Calculated properties

compound, space group, case, theory, remark, result
orthorhombic titanium disilicide (TiSi2), Cmcm, "vacancy-assisted In migration, on Si's site, paired with a vacancy of Si, axes a < c < b, rich limits set by the pure elements or spontaneous vacancies, ignoring other compounds", PBEsol on r2SCAN geometries, the same calculation in r2SCAN missed its lab check; diffusion in real samples may be far faster, Ti-rich activation energy for diffusion via equilibrium vacancies 0.65 eV; Si-rich activation energy for diffusion via equilibrium vacancies 1.66 eV
RuSi, Pm-3m, "Cu migration by the vacancy mechanism, on Si's site, paired with a vacancy of Si, rich limits set by the pure elements or spontaneous vacancies, ignoring other compounds", optB86b-vdW on r2SCAN geometries, the same calculation in r2SCAN missed its lab check; may not be converged with the cell's size; diffusion in real samples may be far faster, Ru-rich activation energy for diffusion via equilibrium vacancies 2.25 eV; Si-rich activation energy for diffusion via equilibrium vacancies 2.86 eV
cubic hafnium carbide (HfC), Fm-3m, "vacancy-assisted Sn migration, on C's site, paired with a vacancy of C, rich limits set by the pure elements or spontaneous vacancies, ignoring other compounds", RPBE on r2SCAN geometries, the same calculation in r2SCAN missed its lab check; diffusion in real samples may be far faster, Hf-rich activation energy for diffusion via equilibrium vacancies 3.14 eV; C-rich activation energy for diffusion via equilibrium vacancies 4.26 eV
tetragonal Al3Ru2, I4/mmm, "vacancy-assisted Co migration, on Ru's site, paired with a vacancy of Ru, rich limits set by the pure elements or spontaneous vacancies, ignoring other compounds", PBEsol on r2SCAN geometries, the same calculation in r2SCAN missed its lab check; an upper bound; diffusion in real samples may be far faster, Ru-rich activation energy for diffusion via equilibrium vacancies 5.51 eV; Al-rich activation energy for diffusion via equilibrium vacancies 3.83 eV
VN, P-6m2, "Be migration by the vacancy mechanism, on V's site, paired with a vacancy of V, rich limits set by the pure elements or spontaneous vacancies, ignoring other compounds", PBEsol on r2SCAN geometries, the same calculation in r2SCAN missed its lab check; a structure wasn't relaxed in its final electronic state; diffusion in real samples may be far faster, V-rich activation energy for diffusion via equilibrium vacancies 6.37 eV; N-rich activation energy for diffusion via equilibrium vacancies 3.62 eV